| Formula | Case | Theory | Remark | Result |
|---|---|---|---|---|
| van der Waals heterostructure of monolayer ZrS$_{2}$ on polar monolayer Al$_{2}$Se$_{3}$ (α-In$_{2}$Se$_{3}$ structure) | 1×1/1×1 stacking, polar layer strained to match, polarization pointing toward ZrS$_{2}$ on its tetrahedral side | rev-vdW-DF2 | not checked against measurements; rough, as the gap is nearly or fully closed | valence band offset (ZrS2's edge minus the polar layer's) -1.139 eV; valence band edge of ZrS2 relative to the vacuum below the polar layer -7.495 eV; conduction band offset (ZrS2's edge minus the polar layer's) -1.576 eV; conduction band edge of ZrS2 relative to the vacuum below the polar layer -6.396 eV |
| 1L InTe (GaSe type) on polar 1L Ga$_{2}$Se$_{3}$ (α-In$_{2}$Se$_{3}$ type) | √3×√3 on 2×2 cells, rotated by 30°, the polar layer strained to fit, the polar layer's dipole away from GaSe-type InTe, which lies on its sixfold side | r2SCAN+rVV10 | not checked against measurements | valence band offset (GaSe-type InTe's edge minus the polar layer's) 0.552 eV; valence band edge of GaSe-type InTe relative to the vacuum below the polar layer -4.388 eV; conduction band offset (GaSe-type InTe's edge minus the polar layer's) 1.060 eV; conduction band edge of GaSe-type InTe relative to the vacuum below the polar layer -2.494 eV |
| HfSe$_{2}$ monolayer on a polar CuBiP$_{2}$Se$_{6}$ monolayer | (√3×√3)R30° on (1×1), polar layer strained to fit, with HfSe$_{2}$ on its Cu-bearing face and its dipole pointing toward that face | r2SCAN+rVV10 | not checked against measurements | valence band offset (HfSe2's edge minus the polar layer's) -0.199 eV; valence band edge of HfSe2 relative to the vacuum below the polar layer -6.140 eV; conduction band offset (HfSe2's edge minus the polar layer's) -0.995 eV; conduction band edge of HfSe2 relative to the vacuum below the polar layer -5.196 eV |
| monolayer boron phosphide on a polar monolayer of α-In2Se3-type Ga2S3 | 2×2 on √3×√3 cells, rotated by 30°, the polar layer strained to fit, the polar layer's dipole towards boron phosphide, which lies on its fourfold side | r2SCAN+rVV10 | not checked against measurements | valence band offset (boron phosphide's edge minus the polar layer's) 0.451 eV; valence band edge of boron phosphide relative to the vacuum below the polar layer -6.862 eV; conduction band offset (boron phosphide's edge minus the polar layer's) -0.422 eV; conduction band edge of boron phosphide relative to the vacuum below the polar layer -5.784 eV |